According to TASK, a Si vacancy near the interface of SiO2 on Si(110) (1.0 Å into the Si from interface 1, at a site bonded to 1 O + 3 Si) (remark: one site in one model; one charge is only metastable; includes a wider rearrangement of the stack; the same calculation in HSE06 missed its lab check) has a trap energy E$_{T}$ − E$_{V}$ for the -1/-2 transition, referenced to the Si valence band of 1.47 eV.
According to HSE, an O vacancy near the interface of Hf0.5Zr0.5O2/SiO2 on Si(001) (2.8 Å into the amorphous Hf0.5Zr0.5O2 from interface 3, the second interface of SiO2 with Hf0.5Zr0.5O2, at a site bonded to 1 Hf + 3 Zr) (remark: one site in one model; the defect moves or rebonds away from this site; a lower structure may be missing; this method missed its lab check) has a trap energy E$_{T}$ − E$_{V}$ for the +2/0 transition, referenced to the Si valence band of 0.70 eV, a thermodynamic transition level (+2/0), energy below the conduction band minimum of Si of 0.42 eV, a thermodynamic charge-state transition energy (+2/0) measured from the valence band top of amorphous Hf$_{0.5}$Zr$_{0.5}$O$_{2}$ of 3.95 eV, an E$_{c}$ − E(+2/0), amorphous Hf$_{0.5}$Zr$_{0.5}$O$_{2}$ of 1.36 eV, a thermodynamic charge-state transition energy (+2/0) measured from the valence band top of amorphous SiO$_{2}$ of 4.56 eV and an E$_{c}$ − E(+2/0), amorphous SiO$_{2}$ of 2.91 eV.
At the HSE level, near-interface V_O in a HfO$_{2}$/SiO$_{2}$/Si(110) heterostructure (2.9 Å into the amorphous HfO2 from interface 2, the first interface of SiO2 with HfO2, at a site bonded to 4 Hf) (remark: one site in one model; one charge is only metastable; the defect moves or rebonds away from this site; a nearby site is lower; a lower state of another sort isn't counted; a lower structure may be missing; this method missed its lab check) shows a trap energy E$_{T}$ − E$_{V}$ for the +2/+1 transition, referenced to the Si valence band of 2.87 eV, a thermodynamic transition level (+2/+1), energy below the conduction band minimum of Si of -1.74 eV, a thermodynamic charge-state transition energy (+2/+1) measured from the valence band top of amorphous SiO$_{2}$ of 6.58 eV, an E$_{c}$ − E(+2/+1), amorphous SiO$_{2}$ of 0.89 eV, a thermodynamic charge-state transition energy (+2/+1) measured from the valence band top of amorphous HfO$_{2}$ of 5.64 eV and an E$_{c}$ − E(+2/+1), amorphous HfO$_{2}$ of -0.08 eV.
At the TASK level, an N vacancy near the interface of Si4O5N2 on Si(001) (0.6 Å into the Si from interface 1, at a site bonded to 3 Si) (remark: one site in one model; the carrier is trapped on other atoms nearby; the same calculation in HSE06 missed its lab check) shows a trap energy E$_{T}$ − E$_{V}$ for the 0/-1 transition, referenced to the Si valence band of 0.20 eV.
At the HISS level, V_O defect in the interface region of Al$_{2}$O$_{3}$ on Si(001) (6.7 Å into the amorphous Al2O3 from interface 1, the upper (001) face of Si against Al2O3, at a site bonded to 3 Al) (remark: one site in one model; includes a wider rearrangement of the stack; not converged with the cell's size; a lower structure may be missing; the same calculation in HSE06 missed its lab check) shows a trap energy E$_{T}$ − E$_{V}$ for the +2/0 transition, referenced to the Si valence band of 0.73 eV.
According to HISS, H interstitial near the Si(001) interface with HfO$_{2}$ (0.9 Å into the Si from interface 1, the upper (001) face of Si against HfO2, bonded to 1 O at charge +1, bonded to 1 Si at charge -1) (remark: one site in one model; one charge is only metastable; its depth differs with its charge; the same calculation in HSE06 missed its lab check) has a trap energy E$_{T}$ − E$_{V}$ for the +1/0 transition, referenced to the Si valence band of 1.85 eV.
According to TASK, an Si2N• center near the Si$_{3}$N$_{4}$/Si(001) interface (3.4 Å into the amorphous Si3N4 from interface 1) (remark: one site in one model; one charge is only metastable; the glass itself may hold the carrier; the same calculation in HSE06 missed its lab check) has a trap energy E$_{T}$ − E$_{V}$ for the 0/-1 transition, referenced to the Si valence band of -0.66 eV.
At the r²SCAN level, V_N defect in the interface region of Si$_{2}$N$_{2}$O on Si(001) (0.4 Å into the Si from interface 2, at a site bonded to 3 Si) (remark: one site in one model; one charge is only metastable; the carrier is trapped on other atoms nearby; the same calculation in HSE06 missed its lab check) shows a trap energy E$_{T}$ − E$_{V}$ for the +2/+1 transition, referenced to the Si valence band of -0.54 eV.